Simulation summary

| Compound | System | Theory | Result |
|---|---|---|---|
| an isolated pair of neutral Br and Xe atoms | lowest electronic state found | scalar-relativistic r2SCAN | highest occupied orbital energy (2.2 Å apart) -4.34 eV; highest occupied orbital energy (2.4 Å apart) -5.41 eV; highest occupied orbital energy (2.6 Å apart) -6.30 eV; highest occupied orbital energy (2.8 Å apart) -7.02 eV; highest occupied orbital energy (3 Å apart) -7.16 eV |
| isolated neutral B–Mn diatomic system | lowest electronic state identified | scalar-relativistic r2SCAN | highest occupied orbital energy (0.35 Å apart) -3.31 eV; highest occupied orbital energy (0.4 Å apart) -2.40 eV; highest occupied orbital energy (0.45 Å apart) -1.80 eV; highest occupied orbital energy (0.5 Å apart) -1.46 eV; highest occupied orbital energy (0.6 Å apart) -3.04 eV; highest occupied orbital energy (0.7 Å apart) -3.22 eV |
| isolated neutral Se–Au diatomic system | lowest electronic state identified | scalar-relativistic r2SCAN | highest occupied orbital energy (0.35 Å apart) -3.58 eV; highest occupied orbital energy (0.4 Å apart) -3.39 eV; highest occupied orbital energy (0.45 Å apart) -3.85 eV; highest occupied orbital energy (0.5 Å apart) -3.42 eV; highest occupied orbital energy (0.6 Å apart) -2.82 eV; highest occupied orbital energy (0.7 Å apart) -2.64 eV |
| an isolated pair of neutral Be and Zn atoms | lowest electronic state found | scalar-relativistic r2SCAN | highest occupied orbital energy (2.4 Å apart) -4.66 eV |
| isolated neutral Rb–Hf diatomic system | lowest electronic state identified | scalar-relativistic r2SCAN | highest occupied orbital energy (0.8 Å apart) -3.54 eV; highest occupied orbital energy (0.9 Å apart) -3.46 eV; highest occupied orbital energy (1 Å apart) -3.68 eV; highest occupied orbital energy (1.1 Å apart) -3.82 eV; highest occupied orbital energy (1.2 Å apart) -3.41 eV; highest occupied orbital energy (1.3 Å apart) -3.28 eV |
| isolated neutral Cd–Ta diatomic system | lowest electronic state identified | scalar-relativistic r2SCAN | highest occupied orbital energy (0.4 Å apart) -4.89 eV; highest occupied orbital energy (0.45 Å apart) -4.22 eV; highest occupied orbital energy (0.5 Å apart) -3.73 eV; highest occupied orbital energy (0.6 Å apart) -4.06 eV; highest occupied orbital energy (0.7 Å apart) -4.22 eV; highest occupied orbital energy (0.8 Å apart) -3.77 eV |
| isolated neutral Ru–Os diatomic system | lowest electronic state identified | scalar-relativistic r2SCAN | highest occupied orbital energy (0.4 Å apart) -4.42 eV; highest occupied orbital energy (0.45 Å apart) -3.77 eV; highest occupied orbital energy (0.5 Å apart) -3.23 eV; highest occupied orbital energy (0.6 Å apart) -3.88 eV; highest occupied orbital energy (0.7 Å apart) -4.47 eV; highest occupied orbital energy (0.8 Å apart) -4.22 eV |
| isolated neutral Cd–Hg diatomic system | lowest electronic state identified | scalar-relativistic r2SCAN | highest occupied orbital energy (1.5 Å apart) -3.90 eV; highest occupied orbital energy (1.6 Å apart) -4.05 eV; highest occupied orbital energy (1.8 Å apart) -4.34 eV; highest occupied orbital energy (2 Å apart) -4.55 eV; highest occupied orbital energy (2.2 Å apart) -4.73 eV; highest occupied orbital energy (2.4 Å apart) -4.90 eV |